Simulation summary

When Mg2ZnHg3Se3Te3 [Cm, no. 8] is calculated with PET-MAD-S 1.6 (machine-learned potential), the Voigt–Reuss–Hill shear modulus is 15.82 GPa, the VRH Young's modulus is 42.26 GPa, the polycrystalline Poisson's ratio ν (Hill average) is 0.335, the v_L (polycrystal) is 3.238 km s⁻¹, the polycrystalline shear wave velocity is 1.612 km s⁻¹ and the Θ_D (elastic) is 172.7 K.
We ran MACE-MPA-0 (machine-learned potential) on MgAgPtZn intermetallic [F-43m, no. 216] and found that its average volume per atom is 16.0 A^3/atom.
We ran r2SCAN on Ba5Sb4O15 [P-3m1] and found that its formation enthalpy is -2.28 eV per atom.
We ran PBEsol on Ag4In3GaO8 (silver indium gallium oxide) [P-3m1, no. 164] (remark: doubtful) and found that its hole eff. mass (directional harmonic avg.) is 1.225 m_0.